Computed values

GaAl$_2$Li$_3$O$_6$ (C2/m) / LDA (VWN) (remark: doubtful: it includes the strain energy of another functional's geometry) / formation energy referenced to the R$\bar{3}$m phases of LiAlO$_2$ and LiGaO$_2$: 7.548 meV atom⁻¹